According to GGA-PBE, orthorhombic TiTa in Cmmm (biaxially strained by +1% in the (010) plane, cell otherwise fixed) has an electronic DOS g(E_F) of 1.896 states/eV per atom, an average Fermi velocity of 3.350 10⁵ m/s, an energy difference ΔE with respect to the unstrained lattice of 3.157 meV per atom and a mean in-plane stress (negative in compression) of 3.104 GPa.
At the MACE-MPA-0 (machine-learned potential) level, SrPbTiSnO6 in Pmmm shows a lowest zone-center optical phonon frequency (negative if imaginary) of -227.1 cm-1.
According to PET-MAD-S 1.6+D3(BJ) (machine-learned potential), CuPt-ordered In₂PAs (uniaxial [0001] strain of +1%) has a volume per atom of 26.8 Å^3/atom.
At the DFT-LDA level, HfZrTiSiO8 in P2 (+2% biaxial strain in the (100) plane) shows a conduction-band effective mass of 0.97 mₑ.
According to r2SCAN meta-GGA, tetragonal Pb₃GeTe₄ in P4/mmm has a formation energy of -0.34 eV/atom.
At the GGA-PBE level, Na2TaBiO6 in P4/mmm shows a formation energy of -1.80 eV/atom.
At the GGA-PBE level, Cr4Ti2Si5 in Ibam shows a length of lattice vector a of 7.423 Å, a b of 15.76 Å and a c lattice constant of 4.792 Å.
At the GGA-PBEsol level, rhombohedral ZrTi₄Nb₃N₈ in R3m (under an applied pressure of 10 GPa) shows a calculated E_g of 0.00 eV.
At the PET-OMat-S (machine-learned potential) level, tetragonal Re₆InGeC₂ in P4/mmm shows a volume per atom of 14.0 Å^3/atom.
At the GGA-PBE level, MgAg2La in Fm-3m shows a lowest zone-center optical phonon frequency (negative if imaginary) of 59.75 cm-1.
According to PW91, beta′-TaRu has a density of electronic states g(E) within roughly 0.2 eV on either side of the Fermi level of 1.023 states/eV per atom and an average Fermi velocity of 4.790 10⁵ m/s.
According to GGA-PBEsol, NiPd in P4mm has a volume per atom of 12.6 Å^3/atom.
At the GGA-PBEsol level, Rb2Se3 in Cmc21 (-2.25% uniaxial strain along [010], other dimensions held) shows a calculated minimum direct band gap of 0.822 eV.
At the DFT-LDA level, CuAu-ordered GaAlN₂ shows a volume per atom of 10.7 Å^3/atom.
In experiments on unstrained TiO2 (rutile, P42/mnm), the highest zone-centre phonon is 826 cm⁻¹ (Raman-active B2g mode). At the GGA-PBEsol level, rutile TiO2 in P42/mnm (-2% uniaxial strain along [100]) (remark: without LO-TO splitting) shows an ω_max(Γ) of 800 cm-1.
According to GGA-PBE, rhombohedral HfZrMo₄N₆ in R3 ((0001) biaxial strain, ε = +0.8%) has a volume per atom of 10.9 Å^3/atom.
At the GFN1-xTB (tight binding) level, monoclinic Ga₆P₃As₂Sb in Cm ((010) biaxial strain, ε = +2%) shows a volume per atom of 24.6 Å^3/atom.
At the MACE-MPA-0 (machine-learned potential) level, tetragonal HgLu₂O₄ in I4/mmm shows a lowest zone-center optical phonon frequency (negative if imaginary) of -234.7 cm-1.
At the GGA-PBEsol level, CuInSn in I4mm shows a density of electronic states g(E) within roughly 0.2 eV on either side of the Fermi level of 0.416 states/eV per atom and an average Fermi velocity of 10.81 10⁵ m/s.
According to DFT-LDA, HgPbSTe in R3m has a formation energy of -0.13 eV/atom.
According to GGA-PBEsol, hexagonal V₂InC in P6₃/mmc ((0001) biaxial strain, ε = -1.5%) has a volume per atom of 12.7 Å^3/atom.
According to PBE+D3(BJ), cubic Cs₂CdPbBr₆ in Fm3̄m (biaxially strained by +2% in the (001) plane, cell otherwise fixed) has a directional harmonic mean hole mass ⟨1/m_h*⟩⁻¹ of 0.564 mₑ, an energy difference ΔE with respect to the unstrained lattice of 5.277 meV per atom and a mean in-plane stress (negative in compression) of 1.052 GPa.
At the GGA-PBE level, rhombohedral LiBiO₃ in R3̄c shows a conduction-band effective mass of 0.55 mₑ.
According to GGA-PBE, Mn2CoAgSb2 in R3m (-3% uniaxial strain along [11-20]) has a volume per atom of 19.0 Å^3/atom.
At the GGA-PBE level, trigonal InGa₂P₃ in P3m1 ((112̄0) biaxial strain, ε = -3.6%) shows a volume per atom of 21.6 Å^3/atom.
At the GGA-PBEsol level, rhombohedral LiInSn₂O₆ in R3 shows a formation energy of -1.79 eV/atom.
At the GGA-PBE level, tetragonal Tl₂In₂IClBr₂ in P4mm (uniaxial [110] strain of -1.2%) shows a volume per atom of 35.1 Å^3/atom.
According to r2SCAN meta-GGA, CaIrO3 in Cmcm (at 4 GPa) (remark: doubtful) has a density of electronic states g(E) within roughly 0.2 eV on either side of the Fermi level of 0.278 states/eV per atom and a maximum local spin moment of 0.624 Bohr magnetons.
According to Stillinger-Weber (force field), trigonal Cd₄S₃Se in P3m1 has a volume per atom of 25.5 Å^3/atom.
According to HSEsol, tetragonal Li₂BiSbO₆ in P4/m has a calculated minimum direct band gap of 1.898 eV.
At the GGA-PBEsol level, monoclinic PtNi₃Ge₂Si₂ in Pm (uniaxial [010] strain of -0.5%) shows a largest Ge–ligand distance in the first coordination shell of 2.882 Å and a mean transverse normal strain of 0.193 %.
At the PET-MAD-S 1.6 (machine-learned potential) level, rhombohedral InBP₂ in R3m shows a volume per atom of 18.2 Å^3/atom.